Simulation summary

According to r2SCAN+rVV10, a Hf atom (in C3H9HfNO; bonded to N and O, and to 3 O of the surface) of the adsorbed product of the step (O)2Hf(NEtMe)2* + H2O → (O)2Hf(NEtMe)(OH)* + HNEtMe (earlier: Hf(NEtMe)4 binds at O-H and loses NEtMe as HNEtMe, then the grafted group loses NEtMe as HNEtMe to another O-H) on hydroxylated monoclinic HfO2(-111), with 2.3 terminal OH and 2.3 bridging OH per nm² (coverage 0.76 per nm²) (remark: the product may have lower forms) has a hafnium–nitrogen bond length of 2.02 Å, a hafnium–oxygen bond length of 2.13 Å, a min. Hf-O bond length (to surface) of 1.91 Å, a longest adsorbate–surface Hf–O bond of 2.26 Å and a height relative to the topmost heavy atom of the surface before adsorption of 0.4 Å.

At the r2SCAN+rVV10 level, a Hf atom (in H4HfN2; bonded to 2 N, and to 3 N of the surface) of the adsorbed product of the step N-H* + N-Hf(NH2)3* → (N)2Hf(NH2)2* + NH3 (earlier: HfCl4 binds at N-H and loses Cl as HCl, then NH3 replaces the grafted group's Cl with NH2, releasing HCl (three times)) on (101̄0) surface of AlN with one NH₂ group bound to each outermost aluminum atom and one hydrogen atom to each outermost nitrogen atom (surface coverage 1.08 nm⁻²) (remark: the product may have lower forms) shows a hafnium–nitrogen bond length of 2.06 Å, a min. Hf-N bond length (to surface) of 2.05 Å, a longest adsorbate–surface Hf–N bond of 2.35 Å and a height relative to the topmost heavy atom of the surface before adsorption of 0.4 Å.